Calculated properties

Task: estimate the r2SCAN result for a Co2 Fe3(0001) slab (space group R-3m, #166) (slab thickness = 4.1 Å).
Answer: largest on-site spin moment 2.881 μB